First-principles data

PBEsol on HSE06 geometries gives a titanium dopant on an aluminum site in w-AlN (charge -1, spin 1, about C3v symmetry, nucleus: Al with 4 N at 1.83 to 1.90 Å, 3.15 Å from the atom with the most spin, mean of 6 alike) (remark: the isotropic part lacks core polarization) an isotropic component of the aluminum-27 hyperfine interaction of 8.87 MHz and a b(²⁷Al) = (A$_∥$ − A$_{iso}$)/2 of 0.57 MHz.
PBEsol on HSE06 geometries predicts that Mg on Al's site next to N on O's site in θ-Al2O3 (C2/m) (charge +1, spin 1/2, on the O site with 3 Al at a mean 1.83 Å and the Al site with 6 O at a mean 1.93 Å, about C1 symmetry, nucleus: Al with 5 O at 1.87 to 1.93 Å and 1 N at 2.10 Å, 2.1 Å from the atom with the most spin) (remark: the isotropic part lacks core polarization) has an isotropic component of the aluminum-27 hyperfine interaction of -11.3 MHz and a b(²⁷Al) = (A$_∥$ − A$_{iso}$)/2 of 1.15 MHz.